First-principles data

Q: What does DFT (r2SCAN) give for Y3PtAl3Si2 (P-62m)?
A: The minimum optical phonon frequency ω<sub>min</sub> at the Γ point (imaginary modes negative) is 105.2 cm⁻¹.

Task: estimate the HISS result for the (100) surface of RuNi4Al5 (C2/m) (11.8 Å film).
Answer: computed VBM–CBM gap 0.0 eV

Q: What does HSE03 give for AgCd2AlS4 (I-42m)?
A: The computed smallest direct gap is 2.295 eV.

Task: estimate the HSEsol result for CoIrCaSi<sub>2</sub> (I-4m2, no. 119).
Answer: average DOS within approximately ±0.2 eV of the Fermi level 0.235 states/eV per atom